Simulation summary

a-SiO2 (4.1 OH/nm²), MoCl5 adsorbed on a full inhibitor layer of trimethoxy(propyl)silane (bound by Si(nPr)(OMe)3 + H* → SiC5H13O2* + CH4O; 2.8 per nm²), less one molecule per cell,, 1.45 nm² cell | optB88-vdW//r2SCAN+rVV10 (remark: not checked against measurements; one patch of a glass that a learned potential made; the slab has a lower form) | molecular adsorption energy (negative if bound) -1.34 eV